pristine (111) facet of Cu, ordered monolayer of the phosphonic acid C11H23O3P (R-PO(OH)2 → RPO3H* + ½ H2, R = undec-10-enyl), 3.64 molecules per nm², 1 per cell | optB88-vdW on rev-vdW-DF2 geometries (remark: this kind of calculation missed its lab check; such changes were mostly too negative; noisy by about 0.05 eV) | work function difference (coated minus uncoated): -0.69 eV
pristine (110) facet of W, ordered monolayer of the phosphonic acid C10H6F17O3P (R-PO(OH)2 → RPO3H* + ½ H2, R = 1H,1H,2H,2H-perfluorodecyl), 2.36 molecules per nm², 1 per cell | r2SCAN+rVV10 on rev-vdW-DF2 geometries (remark: this kind of calculation missed its lab check; such changes were mostly too negative) | work function difference (coated minus uncoated): -2.01 eV
bare TiN(100), ordered monolayer of the carboxylic acid C13H26O2 (R-COOH → RCOO* + ½ H2, R = dodecyl), 4.48 molecules per nm², 2 per cell | BEEF-vdW on rev-vdW-DF2 geometries (remark: this kind of calculation missed its lab check; such changes were mostly too negative) | work function difference (coated minus uncoated): 0.23 eV
pristine (111) facet of Ni, ordered monolayer of the thiol C2H6S (R-SH → RS* + ½ H2, R = ethyl), 5.5 molecules per nm², 2 per cell | rev-vdW-DF2 (remark: this kind of calculation missed its lab check; such changes were mostly too negative) | work function difference (coated minus uncoated): -1.73 eV
TiO2(101) (anatase, clean surface), ordered monolayer of the amine C12H27N (R-NH2 → RNH2*, R = dodecyl), 2.58 molecules per nm², 1 per cell | r2SCAN+rVV10 on rev-vdW-DF2 geometries (remark: this kind of calculation missed its lab check; such changes were mostly too negative) | vacuum level shift ΔE_vac on coating, excluding band bending: -1.86 eV
bare Ru(0001), ordered monolayer of the thiol C11H22S (R-SH → RS* + ½ H2, R = undec-10-enyl), 5.29 molecules per nm², 1 per cell | r2SCAN+rVV10 on rev-vdW-DF2 geometries (remark: this kind of calculation missed its lab check; such changes were mostly too negative) | work function difference (coated minus uncoated): -2.03 eV
bare (0001)-oriented α-Al2O3 substrate, ordered monolayer of the thiol C6H5F9S (R-SH → RS* + H*, R = 1H,1H,2H,2H-perfluorohexyl, H* on a surface anion), 3.41 molecules per nm², 2 per cell | BEEF-vdW on rev-vdW-DF2 geometries (remark: this kind of calculation missed its lab check; such changes were mostly too negative) | vacuum level shift ΔE_vac on coating, excluding band bending: 1.22 eV
β-Si3N4(0001) surface bearing 6.0 OH and 6.0 NH per square nanometer, ordered monolayer of the silanetriol C2H8O3Si (O-H* + R-Si(OH)3 → O-Si(OH)2R* + H2O, R = ethyl), 2 molecules per nm², 1 per cell | r2SCAN+rVV10 on rev-vdW-DF2 geometries (remark: this kind of calculation missed its lab check; such changes were mostly too negative; the silanes aren't cross-linked) | vacuum level shift ΔE_vac on coating, excluding band bending: -0.81 eV